Calculated properties

Task: estimate the r2SCAN+rVV10 result for EuV2O2F8 (P-1).
Answer: V–O nearest-neighbor distance 1.55 Å, V–F nearest-neighbor distance 1.83 Å and Eu–F nearest-neighbor distance 2.37 Å